InGa5N6 [P3m1] | PBEsol | theoretical band gap: 0.8 eV
Mg2Sb2Se3SI2 [Cm, monoclinic] | r2SCAN+SOC | formation energy referenced to the C2/m phases of MgSbSe2I and MgSbS2I: 0.177 meV atom⁻¹
Zr2S [P63/mmc, hexagonal], +0.75% uniaxial deformation along [0001] | HSEsol (remark: without LO-TO splitting) | highest Γ-point phonon frequency: 336 cm^-1
CsNaAg2Se2 [P-3m1, trigonal] | r²SCAN | theoretical band gap: 0.6 eV
GaAlAs2 [P3m1], +1% biaxial strain in the (0001) plane | HSE06 | theoretical band gap: 1.5 eV
Zr3MoSi2 [Fmm2, orthorhombic] | r²SCAN | electron-phonon resistivity at 300 K: 41 μΩ cm
SnZnS2 [R-3m, rhombohedral] | MACE-MPA-0 (machine-learned potential) | formation energy per atom: -0.4 eV per atom
gallium niobate [F-43m, cubic], +1.5% [110] uniaxial strain, lateral dimensions fixed | r2SCANh | theoretical band gap: 6.4 eV